NiBe4Al (F-43m) by r2SCAN -> theoretical density 3.74 g/cm3, ΔE vs. competing phases -46 meV per atom, cohesive energy 4.21 eV/atom, DOS at the Fermi level 0.21 per eV per atom
Nb6IrGa (Pm-3), (210)-oriented surface by r2SCAN -> E_surf 2.5 J m-2
huanzalaite (magnesium tungstate) by r2SCAN+rVV10 -> single-particle level of the hole polaron measured from the VBM 1.93 eV, self-trapping energy for holes 0.687 eV
Bi2Si3O9 (P63/m), neutral O-site vacancy, O-rich by r2SCANh -> ΔEf 4.9 eV
HfTi2N4 (Cmcm), interstitial H by r2SCAN (remark: in a cell of 28 atoms) -> binding energy of a single interstitial H atom 0.26 eV, partial atomic volume of a single added H atom 2.5 Å3
Ba2MgC6O6N6 (R-3), (01-15)-oriented surface by r2SCAN -> E_surf 0.5 J m-2
CoIn11Mo12O48 (Cm) by r2SCAN+U -> cell volume per atom 12 Å3/atom
Ti3AlB4 (P-6m2) by r2SCAN+rVV10 -> theoretical density 4.17 g/cm3, ΔE vs. competing phases 14 meV per atom, cohesive energy 6.41 eV/atom, DOS at the Fermi level 0.28 per eV per atom
NpCo2Si2 (I4/mmm) by r2SCAN -> ΔHf -0.6 eV/atom
Ba5Bi2O2 (P4/mmm) by r2SCAN -> K0 38 GPa
Ca3PdP2 (Pnma) by r2SCAN -> theoretical density 3.53 g/cm3, ΔE vs. competing phases 11 meV per atom, cohesive energy 4.06 eV/atom
Hg6Tl (R-3) by r2SCAN+rVV10 -> cell volume per atom 26 Å3/atom
LaCu3 (Pnma), (101)-oriented surface by r2SCAN -> E_ads(F) from r2SCAN -2.333 eV
tetragonal spinel CuRh2O4 by r2SCAN -> calculated band-gap energy 0.0 eV
NiIrIn (C2/m) by r2SCAN -> theoretical density 13.60 g/cm3, ΔE vs. competing phases 119 meV per atom, cohesive energy 4.74 eV/atom, DOS at the Fermi level 0.62 per eV per atom
Y3As2Te (P-3m1) by r2SCAN -> modulus of elasticity in shear 50 GPa, elastic modulus (E) 123 GPa
beta-manganese dioxide by r2SCAN -> ΔHf -2.0 eV/atom; vs experiment: formation enthalpy -520 kJ/mol (β, 298.15 K)
magnesium germanium arsenide (MgGeAs2) (I-42d), Al-for-Ge substitution by a hydrogen-like model (on r2SCAN's band mass) (remark: a hydrogen-like estimate) -> EA − EV 0.03 eV, depth of the defect's deepest level from the nearer band edge 0.03 eV
Nb3NiSi3 (C2/m) by r2SCAN -> K0 208 GPa
Zr3ON (R-3) by r2SCAN -> ΔHf -2.0 eV/atom
cation-ordered rock-salt lithium orthoniobate by r2SCAN -> modulus of elasticity in shear 65 GPa, elastic modulus (E) 161 GPa
Sr3Si2As4 (C2/c), (001)-oriented surface by RPBE -> RPBE molecular adsorption energy of CO2 -0.31 eV
HfCd7Sb16 (I222), (211)-oriented surface by r2SCAN+rVV10 (remark: perhaps lowered by a distortion) -> E_surf 0.5 J m-2
Fe2RhPt4Cu (P4mm) by r2SCAN -> K0 227 GPa